Calculated properties

- monoclinic Cd2MnNbO6 [C2, monoclinic]: r2SCANh (remark: not the ground state) volume 11.6 Å^3/atom
- trigonal Al3B5P5As3 [P3m1, trigonal], mercury dopant on an aluminum site (site 2 of 3), on 1 of 9 sublattice sites: r2SCAN unit cell dimension a 3.468 angstrom, unit cell dimension c 23.97 angstrom, ⟨d⟩ from the doped site to its 4 NNs 2.431 angstrom, atomic volume change ΔΩ/Ω0 0.103 %
- indium antimonide-IV(1 1 0) surface [Cmcm, orthorhombic], film thickness 13.0 Å: PBEsol (remark: doubtful) density of states within about 0.2 eV of the Fermi energy 0.500 states/eV per atom
- PH4Br [P4/nmm]: GLLB-SC directionally averaged hole effective mass (harmonic mean) 2.679 m₀
- BSe [P-3m1], sheet, 2 layers: HSEsol (remark: doubtful: the cell may not be fully relaxed) calculated bandgap 3.19 eV
- La3IrPt [C2/m]: r2SCAN shortest interatomic distance 2.835 angstrom
- rhombohedral Sc2PBi [R-3m, rhombohedral], lanthanum dopant on a scandium site, on 1 of 14 sublattice sites: r2SCAN+SOC density of states within about 0.4 eV of the Fermi energy 0.369 states/eV per atom
- MnHfAs2 [P-3m1], Sb substituting for As (next to 3 Hf and 3 Mn), 1 in 16: PBEsol+DMFT largest screened d-shell local moment in the paramagnetic phase 3.747 Bohr magnetons, largest unscreened (instantaneous) d-shell local moment 3.873 Bohr magnetons
- PdGeSe4, neutral missing selenium atom (next to 2 Ge and 1 Pd) in a sheet, 36-atom cell, μi = μi(pure element): r2SCAN formation energy E_f 0.68 eV
- monoclinic CaBiTeSeBr [C2/m, monoclinic]: r2SCAN volumetric mass density 5.210 g/cc, average nearest-neighbor distance 2.847 angstrom, unit cell dimension a 14.18 angstrom, lattice parameter b 4.255 angstrom, unit cell dimension c 11.36 angstrom, β (conventional cell) 94.98 °
- orthorhombic InGaBP3 [Imm2, orthorhombic], neutral gallium antisite on the phosphorus site (next to 2 B), simulation box of 30 atoms: r2SCAN (remark: doubtful: the result may have an error that comes from the set-up or the analysis) average displacement of first-nearest-neighbor atoms away from the defect site 0.168 angstrom
- Ta [Im-3m], Gd substituting for Ta, 1 in 32: PBEsol substitution energy E_sub 1.71 eV